Formula; Symmetry; Theory; Shear modulus [GPa]; Young's modulus [GPa]
HgZn2Se3; Cc, no. 9; r2SCAN+D4; 23; 62
B6As; R-3m; DFT (r2SCAN); 184; 418
AgSi26C27; F-43m, no. 216; DFT (r2SCAN); 166; 398
Cd2P2O7; C2/c, no. 15; DFT (r2SCAN); 43; 114
AgAu4Sn; C2/m, no. 12; DFT (r2SCAN); 19; 53
Ba3GeO5; P4/ncc, no. 130; DFT (r2SCAN); 38; 95
TiCo2Be; Fm-3m, no. 225; DFT (r2SCAN); 126; 315
TiRh7; Fm-3m, no. 225; DFT (r2SCAN); 153; 385